{"formula": "UO3", "sg": "P212121", "xc": "DFT-PBEsol", "remark": "without LO-TO splitting", "highest Γ-point phonon frequency [1/cm]": 774}
{"formula": "CuHg2InS4", "sg": "Pmn21", "xc": "DFT-PBEsol", "frequency of the lowest Γ-point optical mode (negative values denote imaginary frequencies) [1/cm]": 26.13}
{"formula": "Lu2Cu2S5", "sg": "P42/m", "xc": "HSEsol", "density of states N(E) averaged over approximately EF ± 0.4 eV [states/eV per atom]": 0.232}
{"formula": "Fe5In2Si", "sg": "Fmmm", "xc": "PBEsol+DMFT", "remark": "not the ground state", "largest long-lived d-shell local moment in the paramagnetic state [μ_B]": 2.143, "largest instantaneous d-shell magnetic moment [μ_B]": 2.479}
{"formula": "TaP", "sg": "Cmcm", "case": "+1% biaxial strain in the (001) plane", "xc": "DFT (LDA)", "density of states N(E) averaged over approximately EF ± 0.2 eV [states/eV per atom]": 0.483, "average vF [10⁵ m/s]": 4.751, "strain energy per atom [meV per atom]": 3.879, "half-trace of the in-plane stress tensor (compression negative) [GPa]": 4.310}
{"formula": "Mg4Sn2S3Se3", "sg": "Cm", "xc": "MACE-MPA-0 (machine-learned potential)", "isotropic shear modulus μ (Hill approximation) [GPa]": 23.59, "Hill Young's modulus EH [GPa]": 61.08, "Poisson's ratio (Hill)": 0.294, "aggregate compressional wave velocity VP [km/s]": 4.413, "S-wave velocity of the polycrystalline material [km/s]": 2.382, "θD from the mean sound velocity [K]": 281.6}
{"formula": "NbW3S3Se5", "sg": "P3m1", "xc": "rev-vdW-DF2", "mean atomic volume [A^3/atom]": 20}
{"formula": "WMoS3Se", "case": "sheet, in-plane uniaxial ε = +1%, ⊥ shortest lattice translation", "xc": "DFT-PBEsol", "electron band mass [m_0]": 0.42}